DFT results

* ThOTe (P4/nmm), temperature: 600, bands: hse06, doping: 20: Boltzmann transport at a constant relaxation time (r2SCAN's bands fitted to HSE06's, with spin-orbit coupling) Seebeck coefficient with 10²⁰ electrons per cm³ at 600 K from the bands alone -112 μV/K, conductivity mass with 10²⁰ electrons per cm³ at 600 K 0.41 mₑ, complexity factor with 10²⁰ electrons per cm³ at 600 K 1.1, peak power factor with electrons at 600 K for 10 fs 8.8 μW/(cm K²), peak power factor with electrons at 600 K for 10 fs along the best axis 11.7 μW/(cm K²), ratio of the best axis's peak power factor with electrons at 600 K to the worst axis's at that doping 3.9